First-principles data

When Sc₂CH₂ [P3̄m1, No. 164] ((0001) in-plane biaxial strain of -0.5%) is calculated with PBEsol, the cell volume per atom is 10 Å³ per atom.
When Rb2CdI3Cl [Immm] (on the lattice of Rb2MgI3Cl) is calculated with HSE06, the computed lowest direct bandgap is 2.915 eV.
We ran MACE-MPA-0 (machine-learned potential) on CaSnSb2O8 [Cmmm] and found that its bulk modulus is 144 GPa.
We ran r2SCAN on TlGeI₃ [R3̄, No. 148] (remark: doubtful) and found that its m_e* is 0.77 m₀.
When RbSrSbCl₆ [P312, No. 149] is calculated with PBEsol, the m_e* is 1.21 m₀.
We ran r2SCAN+D3(BJ) on RhAu [I4₁/amd, No. 141] and found that its cell volume per atom is 15 Å³ per atom.
We ran SOGGA on Ba₃CdO₄ [Cmmm, No. 65] and found that its cell volume per atom is 19 Å³ per atom.
We ran WC on InNi₂Si₂ [I4/mmm, No. 139] and found that its density of states within about 0.2 eV of the Fermi energy is 0.477 states/eV per atom.
We ran PBEsol on VNbCSn [P-6m2] and found that its formation enthalpy is -0.5 eV per atom.
When ordered Sn₀.₂₅Ge₀.₁₂₅Si₀.₆₂₅ [P4̄2m, No. 111] is calculated with TPSS, the cell volume per atom is 24 Å³ per atom.
When Li₂InGaSe₄ [I4̄, No. 82] is calculated with PET-OMat-S (machine-learned potential), the cell volume per atom is 26 Å³ per atom.
When AlGaAs₂O₈ [I4̄m2, No. 119] is calculated with PBEsol, the cell volume per atom is 10 Å³ per atom.
We ran HSE06 on TaZr₄Zn₃ [P4/mmm, No. 123] and found that its computed band gap is 0.0 eV.
When FrCsPb₂F₆ [Fm3̄m, No. 225] ((111) in-plane biaxial strain of -1.6%) is calculated with TPSS, the computed lowest direct bandgap is 2.881 eV.
When Ge₂Si₃C₂ [R3m, No. 160] (pressurized to 6 GPa) is calculated with MACE-MPA-0 (machine-learned potential) (remark: without LO-TO splitting), the top zone-centre optical mode is 714 1/cm.
When Sc₂TiN₂ [Immm, No. 71] is calculated with PBEsol, the isotropic aggregate V_P is 8.424 km/s, the transverse wave speed c_T in a polycrystalline solid is 4.940 km/s and the θ_D^el is 699.6 K.